TASK run on MgZn4Te5 [I-4] finished: TASK-calculated energy separation between the lowest direct gap and the fundamental gap = 0.00 eV
TASK run on Ag4HfTe4 [I-42m] finished: TASK-calculated energy separation between the lowest direct gap and the fundamental gap = 0.27 eV
TASK run on Rb4BeP2 [R-3m] finished: TASK-calculated energy separation between the lowest direct gap and the fundamental gap = 0.15 eV
TASK run on KZn2(BO3)Br2 [R32] finished: TASK-calculated energy separation between the lowest direct gap and the fundamental gap = 0.32 eV
TASK run on Nb2Te4O13 [Pc] finished: TASK-calculated energy separation between the lowest direct gap and the fundamental gap = 0.01 eV
TASK run on Mg2CdSe3 [Cc] finished: TASK-calculated energy separation between the lowest direct gap and the fundamental gap = 0.00 eV
TASK run on half-Heusler ScAuSn [F-43m] finished: TASK-calculated energy separation between the lowest direct gap and the fundamental gap = 1.18 eV
TASK run on ordered Mg0.8Zn0.2Se [I-4] finished: TASK-calculated energy separation between the lowest direct gap and the fundamental gap = 0.00 eV